Simulation summary

amorphous In-Ga-Zn oxide (In:Ga:Zn = 3:2:1), In atom (bonded to 6 O; 3.11 Å from the defect) at interstitial H (charge -1; as a hydroxyl; nearest metals Ga at 2.4 Å, In at 2.7 Å, Ga at 2.8 Å, Ga at 3.0 Å and Ga at 3.0 Å) by r2SCAN (remark: not checked against measurements; a learned potential made the glass; metals trap two of the electrons, and in HSE06 such forms are almost never as stable as charge +1; without the cell's charged background, about 0.2 eV higher per unit of positive charge; with the core hole its sign may differ) → In 1s binding energy shift without final-state effects, relative to the In average in the defect-free film -0.40 eV, change in the atom's initial-state In 1s binding energy on introducing the defect 0.42 eV
amorphous InGaZnO4 (cooled at 270 K/ps), In atom (with a share of the trapped electrons; neighbours O at 2.16, 2.22, 2.23 and 2.34 Å; nearest metal Zn at 2.61 Å; 1.88 Å from the defect) at an O vacancy with one H 3.6 Å away (charge -1; as H on metal; the missing O was bonded to 2 In and 1 Ga; the metals nearest to the vacant site are Zn at 1.5 Å, In at 1.9 Å, Zn at 2.1 Å, Zn at 2.6 Å and Ga at 3.0 Å) by r2SCAN (remark: not checked against measurements; a learned potential made the glass; metals trap two of the electrons, and in HSE06 such forms are almost never as stable as charge +1; includes a lasting rearrangement of the glass; without the cell's charged background, about 0.2 eV higher per unit of positive charge; with the core hole its sign may differ) → In 1s binding energy shift without final-state effects, relative to the In average in the defect-free film 0.40 eV, change in the atom's initial-state In 1s binding energy on introducing the defect 0.34 eV
amorphous In-Ga-Zn oxide (In:Ga:Zn = 5:1:6), In atom (bonded to 5 O; 2.88 Å from the defect) at an O vacancy holding two H (charge +2; as one H on metal and a hydroxyl; the missing O was bonded to 1 In and 2 Zn; nearest metals Zn at 1.9 Å, Zn at 2.0 Å, In at 2.2 Å, Zn at 2.7 Å and Zn at 3.1 Å) by r2SCAN (remark: not checked against measurements; a learned potential made the glass; without the cell's charged background, about 0.2 eV higher per unit of positive charge; with the core hole its sign may differ) → In 1s binding energy shift without final-state effects, relative to the In average in the defect-free film 0.38 eV, change in the atom's initial-state In 1s binding energy on introducing the defect -0.24 eV
amorphous In-Ga-Zn-O (In:Ga:Zn = 1:4:1), In atom (bonded to 6 O; 3.85 Å from the defect) at an O vacancy (charge 0; the missing O was bonded to 1 In, 2 Ga and 1 Zn; nearest metals Ga at 1.5 Å, Zn at 1.8 Å, In at 2.3 Å, Ga at 2.8 Å and Zn at 3.1 Å) by r2SCAN (remark: not checked against measurements; a learned potential made the glass; with the core hole its sign may differ) → In 1s binding energy shift without final-state effects, relative to the In average in the defect-free film -0.51 eV, change in the atom's initial-state In 1s binding energy on introducing the defect -0.03 eV
amorphous In-Ga-Zn oxide (In:Ga:Zn = 10:1:1), In atom (neighbours O at 2.09, 2.17, 2.19, 2.21, 2.25 and 2.30 Å; nearest metal In at 3.12 Å; 2.39 Å from the defect) at interstitial H (charge +1; as a hydroxyl; nearest metals In at 2.4 Å, In at 2.6 Å, In at 2.7 Å, In at 2.8 Å and In at 3.1 Å) by r2SCAN (remark: not checked against measurements; a learned potential made the glass; without the cell's charged background, about 0.2 eV higher per unit of positive charge; with the core hole its sign may differ) → In 1s binding energy shift without final-state effects, relative to the In average in the defect-free film 0.22 eV, change in the atom's initial-state In 1s binding energy on introducing the defect 0.59 eV
amorphous In-Ga oxide (In:Ga = 2:1), In atom (bonded to 5 O; 2.02 Å from the defect) at an O vacancy (charge +2; the missing O was bonded to 2 In and 1 Ga; nearest metals Ga at 2.0 Å, In at 2.0 Å, In at 2.5 Å, In at 3.4 Å and In at 3.4 Å) by r2SCAN (remark: not checked against measurements; a learned potential made the glass; without the cell's charged background, about 0.2 eV higher per unit of positive charge; with the core hole its sign may differ) → In 1s binding energy shift without final-state effects, relative to the In average in the defect-free film 0.31 eV, change in the atom's initial-state In 1s binding energy on introducing the defect 0.19 eV
a-In-Ga-O (cation ratio In:Ga = 3:1), In atom (with a share of the trapped electrons; neighbours O at 2.09, 2.15, 2.16 and 2.27 Å; nearest metal In at 2.87 Å; 1.8 Å from the defect) at an O vacancy (charge 0; the missing O was bonded to 3 In and 1 Ga; nearest metals In at 1.8 Å, In at 2.0 Å, Ga at 2.1 Å, In at 2.7 Å and Ga at 3.7 Å) by r2SCAN (remark: not checked against measurements; a learned potential made the glass; it may ionize in a larger cell; with the core hole its sign may differ) → In 1s binding energy shift without final-state effects, relative to the In average in the defect-free film 0.20 eV, change in the atom's initial-state In 1s binding energy on introducing the defect 0.23 eV
a-In-Zn-O (cation ratio In:Zn = 1:3), In atom (bonded to 5 O; 2.92 Å from the defect) at interstitial H (charge -1; as a hydroxyl; nearest metals Zn at 2.4 Å, Zn at 2.4 Å, Zn at 2.7 Å, Zn at 2.8 Å and Zn at 2.9 Å) by r2SCAN (remark: not checked against measurements; a learned potential made the glass; it may ionize in a larger cell; metals trap two of the electrons, and in HSE06 such forms are almost never as stable as charge +1; includes a lasting rearrangement of the glass; without the cell's charged background, about 0.2 eV higher per unit of positive charge; with the core hole its sign may differ) → In 1s binding energy shift without final-state effects, relative to the In average in the defect-free film 0.10 eV, change in the atom's initial-state In 1s binding energy on introducing the defect -0.01 eV
a-In-Zn-O (cation ratio In:Zn = 5:1), In atom (bonded to 6 O; 2.63 Å from the defect) at interstitial H (charge +1; as a hydroxyl; nearest metals In at 2.5 Å, In at 2.6 Å, In at 2.7 Å, In at 2.8 Å and In at 3.2 Å) by r2SCAN (remark: not checked against measurements; a learned potential made the glass; without the cell's charged background, about 0.2 eV higher per unit of positive charge; with the core hole its sign may differ) → In 1s binding energy shift without final-state effects, relative to the In average in the defect-free film 0.11 eV, change in the atom's initial-state In 1s binding energy on introducing the defect 0.13 eV
amorphous In-Ga-Zn oxide (In:Ga:Zn = 3:1:1), In atom (bonded to 5 O; 3.05 Å from the defect) at interstitial H (charge -1; as H on metal; nearest metals Zn at 1.9 Å, In at 1.9 Å, In at 2.1 Å, In at 3.1 Å and In at 3.2 Å) by r2SCAN (remark: not checked against measurements; a learned potential made the glass; usually not the lowest form at this charge; includes a lasting rearrangement of the glass; without the cell's charged background, about 0.2 eV higher per unit of positive charge; with the core hole its sign may differ) → In 1s binding energy shift without final-state effects, relative to the In average in the defect-free film 0.03 eV, change in the atom's initial-state In 1s binding energy on introducing the defect -0.18 eV
a-In-Ga-O (cation ratio In:Ga = 1:2), In atom (with a share of the trapped electrons; neighbours O at 2.09, 2.12, 2.14 and 2.60 Å; nearest metal Ga at 2.54 Å; 3.17 Å from the defect) at interstitial H (charge -1; as a hydroxyl; nearest metals Ga at 2.5 Å, In at 2.7 Å, Ga at 3.1 Å, In at 3.2 Å and Ga at 3.2 Å) by r2SCAN (remark: not checked against measurements; a learned potential made the glass; the structure isn't a minimum in HSE06; metals trap two of the electrons, and in HSE06 such forms are almost never as stable as charge +1; includes a lasting rearrangement of the glass; without the cell's charged background, about 0.2 eV higher per unit of positive charge; with the core hole its sign may differ) → In 1s binding energy shift without final-state effects, relative to the In average in the defect-free film 0.02 eV, change in the atom's initial-state In 1s binding energy on introducing the defect 0.16 eV
amorphous In2O3, In atom (bonded to 5 O; to 7 O without the defect; 2.32 Å from the defect) at an O vacancy (charge 0; the missing O was bonded to 4 In; nearest metals In at 2.0 Å, In at 2.1 Å, In at 2.3 Å, In at 2.8 Å and In at 3.4 Å) by r2SCAN (remark: not checked against measurements; a learned potential made the glass; the structure isn't a minimum in HSE06; it may ionize in a larger cell; with the core hole its sign may differ) → In 1s binding energy shift without final-state effects, relative to the In average in the defect-free film 0.24 eV, change in the atom's initial-state In 1s binding energy on introducing the defect 0.49 eV
a-In-Zn-O (cation ratio In:Zn = 1:2), In atom (neighbours O at 2.07, 2.16, 2.18, 2.21, 2.44 and 2.47 Å; nearest metal Zn at 3.05 Å), defect-free, quenched sample 3 by r2SCAN (remark: not checked against measurements; a learned potential made the glass) → In 1s binding energy shift without final-state effects, relative to the In average in the defect-free film 0.14 eV
amorphous In-Ga-Zn-O (In:Ga:Zn = 2:3:1), In atom (bonded to 6 O; 3.70 Å from the defect) at interstitial H (charge +1; as a hydroxyl; nearest metals Ga at 2.5 Å, In at 2.7 Å, In at 2.9 Å, Zn at 3.1 Å and Ga at 3.1 Å) by r2SCAN (remark: not checked against measurements; a learned potential made the glass; without the cell's charged background, about 0.2 eV higher per unit of positive charge; with the core hole its sign may differ) → In 1s binding energy shift without final-state effects, relative to the In average in the defect-free film 0.11 eV, change in the atom's initial-state In 1s binding energy on introducing the defect 0.03 eV
amorphous In-Ga oxide (In:Ga = 1:1), In atom (bonded to 5 O; 3.73 Å from the defect) at an O vacancy holding two H (charge 0; as two H on metals; the missing O was bonded to 2 In and 1 Ga; nearest metals Ga at 1.7 Å, In at 2.2 Å, In at 2.2 Å, In at 3.6 Å and Ga at 3.7 Å) by r2SCAN (remark: not checked against measurements; a learned potential made the glass; with the core hole its sign may differ) → In 1s binding energy shift without final-state effects, relative to the In average in the defect-free film 0.26 eV, change in the atom's initial-state In 1s binding energy on introducing the defect 0.29 eV
amorphous In-Ga-Zn oxide (In:Ga:Zn = 2:1:3), In atom (bonded to 5 O; 3.66 Å from the defect) at interstitial H (charge +1; as a hydroxyl; nearest metals Zn at 2.4 Å, In at 2.7 Å, In at 2.7 Å, Zn at 2.9 Å and Zn at 3.0 Å) by r2SCAN (remark: not checked against measurements; a learned potential made the glass; without the cell's charged background, about 0.2 eV higher per unit of positive charge; with the core hole its sign may differ) → In 1s binding energy shift without final-state effects, relative to the In average in the defect-free film 0.03 eV, change in the atom's initial-state In 1s binding energy on introducing the defect 0.14 eV
amorphous In-Ga-Zn-O (In:Ga:Zn = 1:1:4), In atom (neighbours O at 2.08, 2.09, 2.12, 2.14 and 2.22 Å; nearest metal Zn at 2.96 Å), defect-free, quenched sample 5 by r2SCAN (remark: not checked against measurements; a learned potential made the glass) → In 1s binding energy shift without final-state effects, relative to the In average in the defect-free film -0.02 eV
amorphous In-Zn oxide (In:Zn = 2:1), In atom (with a share of the trapped electrons; neighbours O at 2.13, 2.13 and 2.33 Å; H at 2.24 Å; nearest metal In at 2.73 Å; 1.71 Å from the defect) at an O vacancy holding one H (charge -1; as H on metal; the missing O was bonded to 3 In; nearest metals In at 1.7 Å, In at 2.3 Å, In at 2.5 Å, In at 3.0 Å and In at 3.0 Å) by r2SCAN (remark: not checked against measurements; a learned potential made the glass; the structure isn't a minimum in HSE06; it may ionize in a larger cell; metals trap two of the electrons, and in HSE06 such forms are almost never as stable as charge +1; without the cell's charged background, about 0.2 eV higher per unit of positive charge; with the core hole its sign may differ) → In 1s binding energy shift without final-state effects, relative to the In average in the defect-free film 0.46 eV, change in the atom's initial-state In 1s binding energy on introducing the defect 0.35 eV
a-In-Zn-O (cation ratio In:Zn = 1:1), In atom (bonded to 5 O; to 6 O without the defect; 2.46 Å from the defect) at an O vacancy with one H 4.6 Å away (charge -1; as H on metal; the missing O was bonded to 3 In and 1 Zn; the metals nearest to the vacant site are In at 1.7 Å, In at 2.3 Å, In at 2.5 Å, In at 2.5 Å and Zn at 3.5 Å) by r2SCAN (remark: not checked against measurements; a learned potential made the glass; it may ionize in a larger cell; metals trap two of the electrons, and in HSE06 such forms are almost never as stable as charge +1; without the cell's charged background, about 0.2 eV higher per unit of positive charge; with the core hole its sign may differ) → In 1s binding energy shift without final-state effects, relative to the In average in the defect-free film 0.12 eV, change in the atom's initial-state In 1s binding energy on introducing the defect 0.25 eV
amorphous In-Ga-Zn-O (In:Ga:Zn = 1:3:2), In atom (bonded to 4 O and 1 H; to 5 O without the defect; 2.00 Å from the defect) at an O vacancy holding one H (charge -1; as H on metal; the missing O was bonded to 2 In, 1 Ga and 1 Zn; nearest metals Ga at 2.1 Å, In at 2.2 Å, Zn at 2.2 Å, In at 2.4 Å and Zn at 3.2 Å) by r2SCAN (remark: not checked against measurements; a learned potential made the glass; it may ionize in a larger cell; metals trap two of the electrons, and in HSE06 such forms are almost never as stable as charge +1; without the cell's charged background, about 0.2 eV higher per unit of positive charge; with the core hole its sign may differ) → In 1s binding energy shift without final-state effects, relative to the In average in the defect-free film -0.07 eV, change in the atom's initial-state In 1s binding energy on introducing the defect 0.18 eV
amorphous In-Ga-Zn oxide (In:Ga:Zn = 2:1:2), In atom (with a share of the trapped electrons; neighbours O at 2.16, 2.19 and 2.21 Å; nearest metal Zn at 2.59 Å; 1.94 Å from the defect) at an O vacancy with one H 3.5 Å away (charge -1; as H on metal; the missing O was bonded to 1 In, 1 Ga and 1 Zn; the metals nearest to the vacant site are Zn at 1.7 Å, In at 1.9 Å, In at 2.4 Å, Zn at 3.3 Å and In at 3.4 Å) by r2SCAN (remark: not checked against measurements; a learned potential made the glass; it may ionize in a larger cell; metals trap two of the electrons, and in HSE06 such forms are almost never as stable as charge +1; without the cell's charged background, about 0.2 eV higher per unit of positive charge; with the core hole its sign may differ) → In 1s binding energy shift without final-state effects, relative to the In average in the defect-free film 0.15 eV, change in the atom's initial-state In 1s binding energy on introducing the defect -0.35 eV
a-In-Ga-O (cation ratio In:Ga = 1:5), In atom (with a share of the trapped electrons; neighbours O at 2.24, 2.25, 2.27 and 2.28 Å; nearest metal In at 2.95 Å; 5.06 Å from the defect) at interstitial H (charge -1; as a hydroxyl; nearest metals Ga at 2.4 Å, Ga at 2.7 Å, In at 2.7 Å, Ga at 2.8 Å and In at 3.2 Å) by r2SCAN (remark: not checked against measurements; a learned potential made the glass; it may ionize in a larger cell; metals trap two of the electrons, and in HSE06 such forms are almost never as stable as charge +1; without the cell's charged background, about 0.2 eV higher per unit of positive charge; with the core hole its sign may differ) → In 1s binding energy shift without final-state effects, relative to the In average in the defect-free film -0.16 eV, change in the atom's initial-state In 1s binding energy on introducing the defect -0.50 eV
amorphous In-Ga-Zn oxide (In:Ga:Zn = 4:1:1), In atom (bonded to 5 O; 3.99 Å from the defect) at two interstitial H from a split H2 (charge 0; as one H on metal and a hydroxyl; the metals nearest to either H are In at 1.8 Å, In at 2.6 Å, In at 2.6 Å, In at 2.6 Å and In at 2.7 Å) by r2SCAN (remark: not checked against measurements; a learned potential made the glass; with the core hole its sign may differ) → In 1s binding energy shift without final-state effects, relative to the In average in the defect-free film -0.43 eV, change in the atom's initial-state In 1s binding energy on introducing the defect -0.03 eV
amorphous In-Ga-Zn-O (In:Ga:Zn = 5:1:3), In atom (bonded to 6 O; to 5 O without the defect; 3.91 Å from the defect) at an O vacancy holding one H (charge +1; as H on metal; the missing O was bonded to 2 In and 2 Zn; nearest metals In at 1.9 Å, Zn at 2.0 Å, Zn at 2.4 Å, In at 2.6 Å and Ga at 3.5 Å) by r2SCAN (remark: not checked against measurements; a learned potential made the glass; without the cell's charged background, about 0.2 eV higher per unit of positive charge; with the core hole its sign may differ) → In 1s binding energy shift without final-state effects, relative to the In average in the defect-free film 0.09 eV, change in the atom's initial-state In 1s binding energy on introducing the defect -0.08 eV